Simulation summary

Crystal, Case, Theory, Remark, Result
"one C atom on free-standing monolayer 1H-WSe2 with two Se vacancies, one in each face and as close as they can be", at the transition state for passing through, HSE06-D3(BJ) on r2SCAN+rVV10 geometries, bonds of the sheet break open, computed HOMO–LUMO gap at the Γ point in a periodic sheet of 79 atoms 1.56 eV
one N atom on free-standing monolayer h-BN with a four-atom hole (one N and its three neighbours) whose 6 rim atoms are replaced by O, at the maximum of the minimum-energy path through the sheet, r2SCAN+rVV10, changing places with one of the sheet's atoms may be far easier, computed HOMO–LUMO gap at the Γ point in a periodic sheet of 68 atoms 4.37 eV